Computed values

Q: What does r2SCAN meta-GGA give for Ca3HfSn2N6 in C2/m?
A: The crystal density is 6.535 g/cc, the mean distance to the closest neighbouring atom is 2.298 Å, the length of lattice vector a is 5.714 Å, the lattice parameter b is 9.895 Å, the unit cell dimension c is 5.891 Å and the lattice parameter β (conventional cell) is 108.9 °.